DFT (r2SCAN) gives La6Ru2Ir (C2/m, No. 12) an electron occupation of the 5d subshell per lanthanum atom of 2.2, a lanthanum 5d band centre (filled states only, Fermi level at zero) of -1.79 eV, an electron occupation of the 4f subshell per lanthanum atom of 0.2, a lanthanum 4f band centre (filled states only, Fermi level at zero) of -1.70 eV, an electron occupation of the 4d subshell per ruthenium atom of 7.3 and a ruthenium 4d band centre (filled states only, Fermi level at zero) of -2.03 eV.